1. orthorhombic BaCaZr₂O₆ [Imm2], +3% shear strain between [001] and [010]: PBEsol ΔE vs. the undeformed cell 3.235 meV per atom, τ 2.476 GPa
2. HfSn3S8 [P2/m], +1% biaxial strain in the (001) plane, other dimensions held: PBE+D3(BJ) mean distance to the closest neighbouring atom 2.574 Å, min. Sn–1NN distance 2.574 Å, longest Sn–neighbour distance in the first coordination sphere 2.631 Å
3. orthorhombic RuCu₃ [Cmmm]: PET-OMat-S (machine-learned potential) average volume per atom 12.5 A^3/atom
4. orthorhombic CoPd₃Sn₂Bi₂ [Cmc2₁]: PBE ΔE_f -0.20 eV atom⁻¹